Formula, Case, Method, Remark, Reaction energy (from the separated reactants to the adsorbed products) [eV]
bare Ru(0001), "reaction HfCp(NMe2)3 → C11H22HfN3* + H* (by C-H scission; HfCp(NMe2)3 = (cyclopentadienyl)tris(dimethylamido)hafnium) at a full inhibitor layer of ethanethiol (bound by EtSH → C2H5S* + ½ H2; 6.3 per nm²), 1.57 nm² cell", optB88-vdW//r2SCAN+rVV10, "not checked against measurements; a product has no bond to the surface, and might desorb", 0.62